Formula	Space group	Case	Method	Remark	Work function φ [eV]
Mn5Ge	Cmmm	(100) surface, 7.4 Å film	PBEsol	doubtful	4.65